Relaxed structures from a DFT study of Ge on Si's site next to Hf on Si's site in Si3N4 (P63/m)

They can include metastable forms and reference structures, such as a clean host or a free molecule. Learned potentials proposed many of the starting structures, and made any amorphous part.

A periodic cell (GeHfN96Si70, charge -2), relaxed in HSE06:
168
Lattice="0 -13.173 0 11.4082 -6.5865 0 -3.8027 6.5865 11.6245" pbc="T T T"
N 8.598 -15.324 0.714
Si 5.4 -14.702 0.712
Si 10.019 -14.331 0.722
N 5.282 -12.975 0.704
N 1.356 -11.153 0.728
N 9.028 -11.179 0.7
Si -0.166 -10.522 0.746
Si 7.45 -10.487 0.705
N -0.023 -8.772 0.733
N 7.631 -8.774 0.712
N 4.83 -8.679 0.689
Si 1.579 -8.159 0.732
Si 9.216 -8.086 0.728
Si 6.258 -7.725 0.697
N 1.407 -6.41 0.729
N 9.02 -6.368 0.731
N 5.177 -4.646 0.723
Si 3.601 -3.924 0.731
N 1.022 -2.203 0.724
N 3.821 -2.22 0.705
Si 2.429 -1.161 0.76
Si 5.33 -11.989 2.126
N 4.062 -10.884 2.1
N 10.275 -17.474 2.169
Si 7.818 -15.848 2.17
N 6.232 -15.145 2.173
N 9.955 -13.365 2.17
Si 9.826 -11.648 2.169
N 6.755 -11.043 2.176
Si 4.066 -9.207 2.152
N 2.437 -8.572 2.194
N 10.048 -8.542 2.186
N 6.258 -6.796 2.161
Si 1.383 -5.456 2.172
Si 8.974 -5.408 2.181
Si 6.019 -5.089 2.167
N 0.008 -4.415 2.153
N 2.792 -4.445 2.178
N 7.582 -4.385 2.185
Si 0.207 -2.703 2.167
N 2.446 -13.586 2.259
Hf 2.742 -11.823 3.324
N 8.608 -15.331 3.63
Si 5.397 -14.704 3.623
Si 9.997 -14.287 3.633
N 5.182 -12.959 3.596
N 9.044 -11.171 3.641
Si 7.463 -10.489 3.643
N 7.626 -8.771 3.632
N -0.033 -8.718 3.632
N 4.815 -8.664 3.624
Si 1.586 -8.114 3.636
Si 9.214 -8.089 3.645
Si 6.246 -7.73 3.627
N 1.404 -6.383 3.634
N 5.172 -4.713 3.626
Si 3.614 -4.004 3.636
N 0.998 -2.305 3.645
Si 2.437 -1.385 3.627
Si -0.39 -10.399 3.664
N 9.022 -6.358 3.653
N 3.867 -2.318 3.665
N 0.978 -11.291 3.88
N 3.894 -10.949 4.946
N 2.435 -0.325 4.996
Si 5.211 -11.977 5.073
N 6.675 -11.036 5.082
Si 4.012 -9.277 5.06
N 2.426 -8.543 5.084
N -1.452 -6.775 5.096
N 6.236 -6.803 5.097
Si 1.381 -5.452 5.093
Si 8.927 -5.408 5.117
Si -1.586 -5.056 5.111
Si 5.994 -5.097 5.09
N 0.006 -4.418 5.122
N 2.791 -4.449 5.092
N 7.547 -4.38 5.089
Si 0.197 -2.709 5.111
Si 7.819 -2.672 5.091
N -1.399 -2.02 5.099
N 6.245 -1.942 5.078
Ge 0.604 0.575 5.236
N -1.236 2.371 5.168
N 5.22 -12.955 6.524
N 4.813 -8.762 6.53
Si 1.586 -8.114 6.531
Si 9.192 -8.104 6.547
Si 6.222 -7.759 6.541
N 1.412 -6.386 6.548
N 5.155 -4.652 6.536
Si 3.59 -3.925 6.539
N 1.053 -2.213 6.54
N 3.839 -2.22 6.545
Si 5.413 -1.502 6.534
Si 2.474 -1.18 6.501
N 8.597 -15.313 6.553
N 1.146 -11.28 6.643
N 9 -11.193 6.57
Si 7.412 -10.51 6.557
Si -0.307 -10.414 6.612
N 7.606 -8.79 6.551
N -0.024 -8.726 6.559
Si -1.408 -7.707 6.558
N 8.979 -6.375 6.56
Si 2.145 1.51 7.934
Si 5.156 -12.008 7.979
N 3.76 -10.982 7.956
N 6.576 -10.999 7.997
Si 3.997 -9.274 7.973
N 2.415 -8.564 7.986
N -1.414 -6.779 8.017
N 6.192 -6.801 7.992
Si 1.378 -5.435 7.996
Si -1.588 -5.056 8.035
Si 5.994 -5.079 7.987
N 0.007 -4.387 8.004
N 2.783 -4.413 7.995
N 7.567 -4.383 7.989
Si 0.225 -2.674 7.994
Si 7.813 -2.667 8.004
N -1.361 -1.959 7.991
N 6.232 -1.956 7.995
N 2.414 -0.22 7.952
Si -2.463 1.167 8.016
N -1.142 2.267 8.059
N 4.811 -8.765 9.427
N 7.606 -8.79 9.44
Si 1.585 -8.112 9.44
Si 6.223 -7.757 9.441
N 1.42 -6.382 9.444
N 5.171 -4.62 9.44
Si 3.59 -3.906 9.443
N 1.028 -2.164 9.439
N 3.809 -2.194 9.437
Si -2.211 -1.528 9.449
Si 5.395 -1.506 9.444
Si 2.432 -1.145 9.417
N 5.2 0.215 9.44
N 1.351 1.949 9.446
Si 7.401 -10.516 9.468
N -0.006 -8.78 9.453
Si -1.38 -7.723 9.478
N -2.424 -4.623 9.466
N -2.408 0.198 9.45
Si -0.227 2.676 9.464
N -2.791 4.431 9.453
Si 5.183 -12.001 10.896
N 3.793 -10.974 10.894
N 6.551 -10.968 10.899
Si 4.013 -9.263 10.885
N 2.425 -8.574 10.882
N -1.388 -6.791 10.932
N 6.187 -6.796 10.887
Si 1.374 -5.42 10.894
Si 6.033 -5.072 10.878
N 0.006 -4.382 10.89
N 2.793 -4.399 10.9
N 7.618 -4.397 10.876
Si 0.215 -2.672 10.893
Si 7.822 -2.676 10.897
N -1.365 -1.956 10.892
N 6.238 -1.959 10.896
N 2.434 -0.196 10.868
Si -2.416 1.136 10.909
Si 2.207 1.521 10.879
N -1.021 2.161 10.918
Si -1.625 -5.043 11.009

A periodic cell (GeHfN96Si70, charge -1, net moment 1 μB), relaxed in HSE06:
168
Lattice="0 -13.173 0 11.4082 -6.5865 0 -3.8027 6.5865 11.6245" pbc="T T T"
N 4.806 -8.728 0.642
N 8.623 -15.306 0.741
Si 5.389 -14.693 0.728
Si 10.045 -14.329 0.744
N 5.22 -12.971 0.722
N 8.998 -11.343 0.736
N 1.38 -11.197 0.719
Si 7.449 -10.575 0.729
Si -0.21 -10.51 0.723
N 7.846 -8.952 0.726
N -0.002 -8.797 0.723
Si 9.307 -8.152 0.722
Si 1.59 -8.115 0.717
Hf 6.46 -7.481 0.719
N 1.421 -6.386 0.72
N 8.9 -6.426 0.726
N 5.143 -4.585 0.728
Si 3.569 -3.894 0.726
N 1.042 -2.209 0.711
N 3.793 -2.178 0.722
Si 2.413 -1.151 0.708
N 10.39 -17.613 2.168
Si 7.82 -15.816 2.186
N 6.229 -15.13 2.18
N 2.351 -13.39 2.157
N 10.045 -13.401 2.207
Si 5.199 -12.045 2.185
Si 2.201 -11.668 2.173
Si 9.837 -11.688 2.191
N 3.801 -11.06 2.195
N 6.592 -11.01 2.183
Ge 4.053 -9.253 2.18
N 2.366 -8.545 2.193
N 10.118 -8.514 2.2
Si 1.393 -5.447 2.183
Si 8.955 -5.425 2.182
Si 6.029 -5.029 2.184
N 0.01 -4.408 2.177
N 2.777 -4.405 2.189
N 7.624 -4.342 2.189
Si 0.25 -2.7 2.177
N 6.179 -6.663 2.529
N 8.619 -15.327 3.643
Si 5.391 -14.704 3.638
N 5.226 -12.98 3.643
N 1.371 -11.202 3.622
N 8.984 -11.21 3.627
Si -0.217 -10.514 3.627
Si 7.399 -10.491 3.632
Si 9.217 -8.097 3.627
N 1.408 -6.386 3.645
N 9.026 -6.374 3.635
Si 3.591 -3.894 3.642
N 1.043 -2.209 3.63
N 3.792 -2.178 3.62
Si 2.413 -1.154 3.603
Si 10.035 -14.338 3.654
N -0.01 -8.8 3.657
N 7.624 -8.774 3.657
Si 1.576 -8.113 3.651
N 5.189 -4.512 3.667
N 4.869 -8.772 3.752
Si 6.24 -7.726 3.792
N 2.376 -0.199 5.035
Si 5.186 -12.021 5.086
Si 2.205 -11.649 5.076
N 3.8 -10.986 5.104
N 6.592 -11.002 5.086
Si 4.011 -9.271 5.141
N 2.423 -8.564 5.103
N -1.406 -6.791 5.095
Si 1.382 -5.432 5.091
Si 8.982 -5.431 5.087
Si -1.596 -5.069 5.084
Si 6.005 -5.048 5.099
N -0.006 -4.4 5.078
N 2.782 -4.412 5.094
N 7.607 -4.388 5.092
Si 0.209 -2.689 5.068
Si 7.813 -2.674 5.086
N -1.369 -1.97 5.081
N 6.233 -1.967 5.091
N -1.023 2.175 5.084
N 6.199 -6.77 5.219
N 8.625 -15.348 6.534
N 5.213 -12.969 6.539
N 1.372 -11.185 6.522
N 8.975 -11.199 6.534
Si -0.213 -10.494 6.534
Si 7.389 -10.498 6.541
N -0.004 -8.777 6.55
Si 9.193 -8.109 6.53
Si -1.384 -7.74 6.543
N 1.41 -6.381 6.543
N 9.022 -6.383 6.538
Si 3.591 -3.909 6.545
N 1.018 -2.194 6.507
N 3.797 -2.193 6.514
Si 5.391 -1.52 6.537
Si 2.41 -1.158 6.465
N 4.819 -8.771 6.592
N 7.599 -8.783 6.556
Si 1.59 -8.106 6.552
Si 6.217 -7.742 6.616
N 5.178 -4.599 6.565
N 2.369 -0.196 7.868
Si 5.175 -12.02 7.991
N 3.796 -10.982 8.005
N 6.583 -11.004 7.992
Si 4.004 -9.268 8.029
N 2.428 -8.545 8.004
N -1.423 -6.785 7.987
N 6.203 -6.785 8.046
Si 1.382 -5.431 7.995
Si -1.596 -5.063 7.984
Si 6.015 -5.061 8.009
N -0.005 -4.399 7.97
N 2.787 -4.413 7.999
N 7.608 -4.393 7.992
Si 0.204 -2.685 7.959
Si 7.819 -2.678 7.983
N -1.382 -1.981 7.975
N 6.235 -1.968 7.986
Si -2.417 1.153 7.988
Si 2.194 1.529 7.99
N -1.023 2.182 7.985
Si 2.408 -1.151 9.3
Si 7.389 -10.517 9.448
N -0.012 -8.755 9.449
N 7.603 -8.802 9.443
Si -1.386 -7.727 9.437
N 1.404 -6.379 9.445
N -2.429 -4.617 9.438
N 1.018 -2.194 9.389
N 3.805 -2.19 9.416
Si -2.215 -1.533 9.432
Si 5.403 -1.513 9.44
N -2.385 0.196 9.436
N 5.223 0.21 9.44
N 1.381 2.077 9.418
Si -0.213 2.702 9.435
N -2.761 4.395 9.423
N 4.821 -8.746 9.465
Si 1.585 -8.105 9.452
Si 6.236 -7.753 9.471
N 5.187 -4.613 9.466
Si 3.598 -3.908 9.454
N 2.403 -0.062 10.539
Si 5.149 -12.014 10.893
N 6.588 -11.031 10.905
N 3.822 -10.925 10.904
Si 4.018 -9.229 10.917
N 2.427 -8.542 10.904
N -1.43 -6.783 10.889
N 6.241 -6.812 10.909
Si 1.385 -5.428 10.898
Si -1.585 -5.056 10.891
Si 6.033 -5.098 10.902
N 0.005 -4.39 10.877
N 2.803 -4.436 10.9
N 7.615 -4.404 10.888
Si 0.216 -2.663 10.867
N -1.39 -1.985 10.878
N 6.308 -1.93 10.865
Si -2.41 1.146 10.89
Si 2.228 1.565 10.896
N -1.028 2.19 10.886
Si -3.556 3.891 10.874

A periodic cell (GeHfN96Si70), relaxed in HSE06:
168
Lattice="0 -13.173 0 11.4082 -6.5865 0 -3.8027 6.5865 11.6245" pbc="T T T"
N 1.253 -11.108 0.454
Si 11.113 -17.032 0.647
N 8.628 -15.357 0.722
Si 5.438 -14.698 0.721
Si 10.002 -14.301 0.719
N 5.228 -12.973 0.723
N 9.022 -11.176 0.7
Si 7.438 -10.491 0.71
N 7.63 -8.776 0.725
N -0.032 -8.745 0.721
N 4.828 -8.678 0.713
Si 1.577 -8.129 0.721
Si 9.223 -8.103 0.722
Si 6.266 -7.721 0.729
N 1.432 -6.399 0.741
N 9.042 -6.375 0.718
Si 3.617 -3.946 0.74
N 3.89 -2.255 0.711
N 0.976 -2.231 0.713
Ge 2.445 -1.16 0.703
N 5.189 -4.658 0.751
N 10.429 -17.58 2.179
Si 7.827 -15.853 2.178
N 6.252 -15.141 2.183
N 9.962 -13.358 2.167
Si 5.3 -12.018 2.175
Si 9.826 -11.636 2.164
Hf 2.161 -11.454 2.191
N 6.714 -11.038 2.168
N 4.058 -10.879 2.179
Si 4.098 -9.195 2.183
N 2.4 -8.687 2.182
N 10.049 -8.55 2.186
N 6.247 -6.79 2.193
Si 1.394 -5.439 2.185
Si 9.015 -5.434 2.18
Si 6.04 -5.073 2.196
N 0.014 -4.405 2.185
N 2.792 -4.415 2.189
N 7.63 -4.394 2.183
Si 0.217 -2.689 2.19
N 2.396 -13.427 2.259
N 8.628 -15.355 3.63
Si 5.404 -14.694 3.633
Si 10.001 -14.298 3.617
N 5.244 -12.968 3.625
N 9.019 -11.175 3.625
Si 7.435 -10.491 3.628
N 7.626 -8.775 3.642
N -0.034 -8.742 3.625
Si 1.578 -8.13 3.643
Si 9.218 -8.1 3.64
N 1.436 -6.4 3.627
N 9.035 -6.373 3.643
N 5.182 -4.629 3.634
Si 3.601 -3.918 3.639
Si -0.3 -10.44 3.711
N 4.826 -8.685 3.657
Si 6.261 -7.722 3.652
N 1.026 -2.202 3.652
N 3.819 -2.206 3.659
Si 2.426 -1.181 3.682
N 1.25 -11.088 3.915
Si 5.179 -12.013 5.07
N 3.787 -10.974 5.089
N 6.582 -10.986 5.058
Si 4.012 -9.25 5.089
N 2.426 -8.551 5.093
N -1.42 -6.783 5.07
N 6.224 -6.781 5.104
Si 1.396 -5.445 5.085
Si 8.95 -5.434 5.107
Si -1.575 -5.06 5.066
Si 6.002 -5.065 5.094
N 0.018 -4.403 5.091
N 2.792 -4.419 5.088
N 7.581 -4.39 5.084
Si 0.218 -2.686 5.102
Si 7.815 -2.68 5.083
N -1.362 -1.97 5.096
N 6.234 -1.971 5.085
N 2.389 -0.203 5.126
N -1.112 2.226 5.146
Si 2.183 -11.645 5.202
N 8.619 -15.345 6.53
N 5.206 -12.966 6.523
N 8.977 -11.192 6.493
Si 7.388 -10.496 6.512
N -0.003 -8.784 6.532
N 4.821 -8.759 6.54
N 7.607 -8.783 6.538
Si 1.588 -8.11 6.544
Si 9.2 -8.11 6.544
Si -1.384 -7.745 6.51
Si 6.229 -7.741 6.546
N 1.41 -6.386 6.54
N 5.166 -4.619 6.542
Si 3.586 -3.91 6.544
N 3.803 -2.196 6.55
Si 5.394 -1.519 6.532
N 1.346 -11.214 6.639
Si -0.233 -10.497 6.575
N 9.006 -6.386 6.553
N 1.025 -2.184 6.554
Si 2.423 -1.157 6.567
N -1.409 -6.791 7.947
Si -1.597 -5.066 7.928
Si 5.173 -12.021 7.976
N 3.793 -10.979 8.003
N 6.567 -10.992 7.953
Si 4.01 -9.263 7.99
N 2.426 -8.556 7.994
N 6.195 -6.79 7.992
Si 1.377 -5.434 7.99
Si 6.009 -5.066 7.986
N -0.004 -4.394 7.984
N 2.777 -4.412 7.994
N 7.598 -4.391 7.983
Si 0.211 -2.678 8.001
Si 7.815 -2.676 7.98
N -1.371 -1.969 7.995
N 6.231 -1.969 7.983
N 2.402 -0.209 8.018
Si -2.431 1.153 8.005
N -1.039 2.183 8.025
Si 2.204 1.513 8.053
N -2.452 -4.598 9.335
Si 7.37 -10.489 9.401
N -0.001 -8.778 9.441
N 4.823 -8.763 9.435
N 7.601 -8.777 9.438
Si 1.594 -8.102 9.447
Si -1.383 -7.737 9.396
Si 6.22 -7.739 9.44
N 1.409 -6.375 9.447
N 5.176 -4.614 9.436
Si 3.589 -3.916 9.443
N 3.805 -2.205 9.446
Si -2.214 -1.523 9.442
Si 5.394 -1.526 9.435
N 5.205 0.198 9.428
N -2.781 4.406 9.43
N 1.021 -2.17 9.451
Si 2.433 -1.162 9.457
N -2.395 0.199 9.452
N 1.362 1.966 9.488
Si -0.218 2.679 9.468
N 6.499 -10.948 10.832
N -1.405 -6.741 10.797
Si -1.614 -5.024 10.77
Si 5.155 -12.024 10.876
N 3.786 -10.979 10.904
Si 4.024 -9.27 10.887
N 2.453 -8.548 10.886
N 6.178 -6.786 10.887
Si 1.375 -5.423 10.899
Si 6.026 -5.064 10.876
N -0.007 -4.371 10.896
N 2.786 -4.406 10.903
N 7.617 -4.411 10.874
Si 0.214 -2.652 10.904
Si 7.81 -2.695 10.876
N -1.377 -1.964 10.896
N 6.234 -1.975 10.882
N 2.435 -0.202 10.898
Si -2.411 1.14 10.907
Si 2.209 1.512 10.92
N -1.014 2.164 10.919

A periodic cell (GeHfN96Si70), relaxed in HSE06:
168
Lattice="0 -13.173 0 11.4082 -6.5865 0 -3.8027 6.5865 11.6245" pbc="T T T"
N 4.781 -8.787 0.646
N 8.624 -15.304 0.739
Si 5.395 -14.703 0.727
Si 10.047 -14.325 0.741
N 5.225 -12.983 0.722
N 9.009 -11.331 0.738
N 1.376 -11.209 0.717
Si 7.453 -10.597 0.731
Si -0.21 -10.511 0.72
N 7.819 -8.951 0.727
N -0.005 -8.799 0.72
Si 1.582 -8.117 0.715
Si 9.297 -8.145 0.722
Hf 6.372 -7.596 0.714
N 1.423 -6.389 0.72
N 8.888 -6.42 0.724
N 5.201 -4.647 0.727
Si 3.605 -3.936 0.725
N 1.046 -2.216 0.713
N 3.813 -2.216 0.722
Si 2.43 -1.178 0.709
N 10.386 -17.611 2.164
Si 7.827 -15.81 2.186
N 6.226 -15.148 2.184
N 2.364 -13.407 2.154
N 10.044 -13.399 2.206
Si 5.202 -12.056 2.185
Si 2.194 -11.689 2.166
Si 9.845 -11.685 2.196
N 3.795 -11.08 2.195
N 6.591 -11.011 2.182
Ge 4.021 -9.282 2.202
N 2.359 -8.545 2.192
N 10.11 -8.518 2.192
Si 1.397 -5.451 2.183
Si 8.96 -5.428 2.184
N 0.018 -4.407 2.18
N 2.803 -4.429 2.187
N 7.622 -4.342 2.184
Si 0.25 -2.698 2.177
Si 6.018 -4.965 2.259
N 6.219 -6.637 2.451
N 8.62 -15.327 3.643
Si 5.393 -14.705 3.643
N 5.233 -12.983 3.644
N 1.368 -11.21 3.611
N 8.986 -11.2 3.627
Si -0.217 -10.513 3.623
Si 7.399 -10.487 3.631
N 7.619 -8.764 3.634
Si 9.219 -8.096 3.626
N 1.407 -6.384 3.647
N 9.02 -6.374 3.634
N 1.043 -2.207 3.632
N 3.793 -2.18 3.626
Si 2.415 -1.155 3.61
Si 10.036 -14.335 3.654
N -0.011 -8.8 3.656
N 4.868 -8.738 3.733
Si 1.572 -8.109 3.653
N 5.177 -4.513 3.698
Si 3.573 -3.888 3.654
Si 6.251 -7.698 3.76
N 2.384 -0.194 5.042
Si 5.189 -12.016 5.083
Si 2.211 -11.642 5.062
N 3.806 -10.972 5.088
N 6.592 -10.993 5.083
Si 4.017 -9.255 5.134
N 2.425 -8.56 5.1
N -1.407 -6.787 5.094
Si 1.376 -5.432 5.095
Si 8.982 -5.429 5.087
Si -1.597 -5.064 5.087
Si 6.01 -5.038 5.129
N -0.006 -4.396 5.084
N 2.775 -4.407 5.102
N 7.608 -4.382 5.092
Si 0.211 -2.686 5.072
Si 7.816 -2.668 5.09
N -1.369 -1.967 5.079
N 6.231 -1.97 5.095
N -1.025 2.176 5.078
N 6.201 -6.76 5.195
N 8.626 -15.343 6.538
N 5.212 -12.963 6.536
N 1.372 -11.179 6.504
N 8.977 -11.195 6.536
Si -0.216 -10.489 6.525
Si 7.391 -10.493 6.539
N -0.004 -8.774 6.547
N 7.601 -8.777 6.546
Si 1.59 -8.104 6.549
Si 9.195 -8.106 6.529
Si -1.382 -7.735 6.543
N 1.41 -6.378 6.547
N 9.018 -6.382 6.535
N 1.02 -2.182 6.512
N 3.797 -2.186 6.527
Si 5.392 -1.515 6.539
Si 2.412 -1.15 6.477
N 4.823 -8.759 6.583
Si 6.223 -7.735 6.602
N 5.172 -4.594 6.577
Si 3.585 -3.902 6.553
N 2.371 -0.184 7.891
Si 5.179 -12.015 7.986
N 3.8 -10.974 7.998
N 6.583 -10.999 7.989
Si 4.009 -9.258 8.02
N 2.429 -8.548 8
N -1.417 -6.781 7.988
N 6.204 -6.781 8.037
Si 1.382 -5.428 7.998
Si -1.593 -5.058 7.986
Si 6.013 -5.058 8.018
N 0 -4.389 7.98
N 2.783 -4.403 8.007
N 7.606 -4.39 7.992
Si 0.21 -2.674 7.963
Si 7.819 -2.676 7.984
N -1.378 -1.977 7.976
N 6.234 -1.965 7.99
Si -2.423 1.153 7.986
Si 2.201 1.542 7.955
N -1.027 2.182 7.976
Si 2.416 -1.124 9.328
Si 7.391 -10.516 9.445
N -0.011 -8.758 9.446
N 7.604 -8.802 9.439
Si 1.587 -8.106 9.446
Si -1.385 -7.728 9.436
N 1.41 -6.383 9.445
N -2.431 -4.625 9.441
N 1.019 -2.168 9.404
N 3.799 -2.178 9.441
Si -2.217 -1.53 9.428
Si 5.404 -1.511 9.441
N -2.387 0.197 9.434
N 5.216 0.212 9.437
N 1.372 2.079 9.383
Si -0.23 2.707 9.423
N -2.761 4.394 9.426
N 4.824 -8.745 9.46
Si 6.239 -7.75 9.464
N 5.186 -4.604 9.472
Si 3.595 -3.903 9.459
N 2.432 -0.038 10.614
Si 0.191 -2.689 10.848
Si 2.217 1.629 10.819
Si 5.156 -12.016 10.887
N 6.584 -11.028 10.903
N 3.821 -10.926 10.905
Si 4.026 -9.222 10.913
N 2.425 -8.561 10.899
N -1.417 -6.799 10.896
N 6.24 -6.809 10.905
Si 1.385 -5.439 10.897
Si -1.592 -5.075 10.891
Si 6.041 -5.095 10.902
N -0.001 -4.408 10.87
N 2.8 -4.437 10.905
N 7.622 -4.403 10.888
N -1.393 -1.987 10.878
N 6.3 -1.933 10.872
Si -2.406 1.142 10.89
N -1.001 2.164 10.887
Si -3.557 3.892 10.878

A periodic cell (GeHfN96Si70, charge -1, net moment 1 μB), relaxed in HSE06:
168
Lattice="0 -13.173 0 11.4082 -6.5865 0 -3.8027 6.5865 11.6245" pbc="T T T"
N 1.283 -11.161 0.601
Si 11.131 -17.061 0.693
N 8.609 -15.343 0.72
Si 5.403 -14.706 0.725
Si 10.002 -14.314 0.727
N 5.258 -12.982 0.727
N 9.031 -11.172 0.703
Si 7.445 -10.495 0.721
N -0.031 -8.765 0.732
N 7.63 -8.779 0.725
N 4.82 -8.658 0.708
Si 1.578 -8.151 0.742
Si 9.219 -8.102 0.73
Si 6.266 -7.721 0.721
N 9.027 -6.378 0.725
N 5.175 -4.647 0.744
Si 3.601 -3.932 0.747
N 1.023 -2.21 0.718
N 3.819 -2.223 0.71
Si 2.428 -1.197 0.725
N 1.429 -6.417 0.751
N 4.12 -10.864 2.102
N 10.302 -17.508 2.165
Si 7.816 -15.857 2.175
N 6.234 -15.165 2.175
N 2.413 -13.534 2.21
N 9.95 -13.355 2.171
Si 5.335 -12.022 2.179
Si 9.831 -11.633 2.171
N 6.756 -11.055 2.184
Si 4.11 -9.188 2.192
N 2.399 -8.696 2.203
N 10.06 -8.545 2.186
N 6.27 -6.791 2.181
Si 1.393 -5.452 2.191
Si 8.969 -5.43 2.181
Si 6.02 -5.085 2.189
N 0.021 -4.41 2.166
N 2.794 -4.433 2.196
N 7.593 -4.393 2.191
Si 0.224 -2.696 2.18
Hf 2.264 -11.534 2.337
N 8.615 -15.349 3.634
Si 5.418 -14.696 3.634
Si 9.981 -14.277 3.633
N 5.26 -12.984 3.614
N 9.054 -11.157 3.639
N 7.635 -8.777 3.641
N -0.053 -8.712 3.631
N 4.812 -8.631 3.649
Si 9.223 -8.101 3.647
Si 6.26 -7.728 3.648
N 1.424 -6.401 3.635
N 5.175 -4.684 3.642
Si 3.613 -3.965 3.649
N 1.026 -2.246 3.645
Si 2.462 -1.285 3.644
Si 7.456 -10.501 3.653
Si -0.403 -10.385 3.678
Si 1.578 -8.137 3.661
N 9.042 -6.368 3.653
N 3.858 -2.268 3.653
N 1.072 -11.155 3.854
N 3.854 -10.947 4.965
Si 5.134 -11.97 5.051
N 6.655 -11.045 5.073
Si 3.999 -9.318 5.073
N 2.418 -8.542 5.1
N -1.452 -6.771 5.094
N 6.259 -6.797 5.11
Si 1.394 -5.457 5.097
Si 8.933 -5.433 5.122
Si 6.003 -5.095 5.1
Si -1.575 -5.048 5.098
N 0.022 -4.412 5.109
N 2.795 -4.44 5.099
N 7.567 -4.392 5.095
Si 0.224 -2.701 5.11
Si 7.813 -2.683 5.095
N -1.357 -1.977 5.105
N 6.239 -1.979 5.091
N 2.449 -0.364 5.097
Ge 1.051 0.835 5.213
N -1.181 2.298 5.171
N 8.609 -15.339 6.549
N 5.203 -12.97 6.516
N 9 -11.182 6.544
Si 7.395 -10.515 6.526
N 4.805 -8.746 6.541
Si 1.588 -8.115 6.541
Si 6.219 -7.763 6.548
Si -1.41 -7.715 6.546
N 5.162 -4.667 6.547
Si 5.41 -1.508 6.537
Si -0.325 -10.419 6.632
N 7.609 -8.795 6.551
N -0.027 -8.738 6.56
Si 9.197 -8.117 6.555
N 1.405 -6.387 6.556
N 9.014 -6.386 6.569
Si 3.598 -3.948 6.555
N 1.034 -2.218 6.572
N 3.844 -2.247 6.572
Si 2.47 -1.235 6.572
N 1.176 -11.25 6.693
Si 5.155 -12.025 7.961
N 3.769 -10.986 7.989
N 6.567 -11.006 7.973
Si 3.999 -9.272 7.975
N 2.408 -8.572 7.998
N -1.425 -6.786 8.003
N 6.205 -6.806 8.003
Si 1.375 -5.443 8.007
Si -1.595 -5.063 7.989
Si 5.998 -5.089 7.997
N -0.002 -4.401 8.016
N 2.78 -4.427 8.007
N 7.574 -4.397 7.995
Si 0.21 -2.689 8.017
Si 7.811 -2.681 8
N -1.372 -1.977 8.008
N 6.235 -1.966 7.997
N 2.405 -0.231 7.991
Si -2.46 1.15 8.027
Si 2.178 1.501 7.997
N -1.131 2.245 8.073
Si 7.37 -10.511 9.426
N 4.808 -8.768 9.437
N 7.596 -8.796 9.45
Si 1.584 -8.115 9.45
Si 6.215 -7.757 9.447
N -2.45 -4.625 9.415
N 5.171 -4.625 9.446
Si 5.394 -1.519 9.443
N 5.198 0.202 9.432
N -2.791 4.412 9.449
N -0.008 -8.787 9.458
Si -1.387 -7.743 9.452
N 1.407 -6.387 9.46
Si 3.588 -3.917 9.455
N 1.02 -2.176 9.462
N 3.805 -2.205 9.454
Si -2.22 -1.539 9.458
Si 2.429 -1.158 9.451
N -2.4 0.186 9.467
N 1.349 1.945 9.471
Si -0.228 2.67 9.482
Si 5.157 -12.023 10.883
N 3.785 -10.979 10.907
N 6.524 -10.972 10.865
Si 4.008 -9.268 10.89
N 2.424 -8.575 10.893
N -1.41 -6.798 10.908
N 6.185 -6.796 10.893
Si 1.376 -5.432 10.914
Si -1.621 -5.063 10.869
Si 6.031 -5.071 10.883
N -0.013 -4.392 10.9
N 2.784 -4.405 10.914
N 7.622 -4.41 10.886
Si 0.211 -2.671 10.915
Si 7.819 -2.691 10.894
N -1.385 -1.987 10.909
N 6.24 -1.971 10.896
N 2.437 -0.198 10.891
Si -2.412 1.129 10.921
Si 2.202 1.516 10.906
N -1.02 2.156 10.934
